With r2SCAN, we obtain for Ag2CoAl3 [P4/mmm] (remark: without LO-TO splitting) a highest optical phonon frequency at Γ of 377 cm^-1. With HSE06, we obtain for Al2GeS [I-42d, no. 122] ((110) in-plane biaxial strain of -1.5%, no out-of-plane cell relaxation) (remark: without LO-TO splitting) a highest optical phonon frequency at Γ of 411 cm^-1. With HSE06, we obtain for Sn2Pb3Si3 [Cmm2] (remark: without LO-TO splitting) a highest optical phonon frequency at Γ of 379 cm^-1. Calculations on Ag2ZnSnTe4 [I-42m, no. 121] with PET-MAD-S 1.6 (machine-learned potential) (remark: without LO-TO splitting) yield a highest optical phonon frequency at Γ of 188 cm^-1.